* Pd_Si defect 1.4 Å beneath the Si-terminated MnP-type RhSi(011) surface, b < a < c setting, Pd relaxes off-site: rev-vdW-DF2 height of Pd above the clean surface's top atoms 0.70 Å, displacement of Pd from the lattice site 2.08 Å, distance from Pd to the nearest Si 2.30 Å, distance from Pd to the nearest Rh 2.62 Å, Bader charge of Pd -0.36 e, largest displacement of a host atom 0.18 Å